Simulation summary

Formula, Space group, System, Theory, Remark, Highest Γ-point phonon frequency [cm-1]
TiWCoCu, Pmmm, uniaxial [001] strain of +2%, HISS, without LO-TO splitting, 355
Hg2Zn4S3Te3, P3m1, -, SG4, without LO-TO splitting, 319
HfRu2B2, I4/mmm, pressure: 12 GPa, PBEsol, without LO-TO splitting, 657
BiSe2S3F, P1, -, PET-MAD-S 1.6+D3(BJ) (machine-learned potential), without LO-TO splitting, 461
AuSn, P6/mmm, -, PBEsol, without LO-TO splitting, 147
MoV3C4, Pmm2, -, HSE06, without LO-TO splitting, 721
TaWCSe2, P3m1, -, HSE06+D3(BJ), without LO-TO splitting, 686
CsTaAs2, I-42d, -, PBEsol, without LO-TO splitting, 315
AuIn3P2Se2, P-4m2, -, r2SCAN, without LO-TO splitting, 320
SnNI, P4/nmm, on the lattice of CeNI, rVV10, without LO-TO splitting, 546
CaScTaAu2, I-4m2, -, PBEsol, without LO-TO splitting, 234
K3O4Cl, I4/mmm, -, SevenNet-0 (machine-learned potential), without LO-TO splitting, 1193